Computed values

Formula & Symmetry & Case & Theory & Result \\
\hline
InGa2As3 & P3m1 & - & PET-OMAD-S+D3(BJ) (machine-learned potential) & lowest q = 0 optical phonon frequency ν$_{opt}$ (minus sign if imaginary) 37.45 1/cm \\
CuI & - & sheet & GFN1-xTB (tight binding) & theoretical E$_g$ 4.12 eV \\
tetragonal Sc$_2$V$_2$IrCu & P4/mmm & - & DFT (PBEsol) & cell volume per atom 15.6 A^3/atom \\
LuScTa2O8 & C2 & - & DFT (PBE) & theoretical E$_g$ (direct) 3.960 eV \\